DFT results

Calculations on interstitial H near the interface of GeO2 on Ge(110) (7.7 Å into the Ge from interface 1, bonded to 2 Ge at charge +1, bonded to 1 Ge at charge -1) with HSE (remark: one site in one model; a metastable level; this method missed its lab check) yield a vertical trap level ET − EV(Ge) for charge +1 → 0 of 0.77 eV, a lattice relaxation energy following the vertical +1 → 0 transition of 0.10 eV, a vertical trap level ET − EV(Ge) for charge 0 → +1 of 0.56 eV, a lattice relaxation energy following the vertical 0 → +1 transition of 0.11 eV and a configuration-coordinate difference ΔQ between the +1 and 0 charge states of 2.7 amu^½ Å.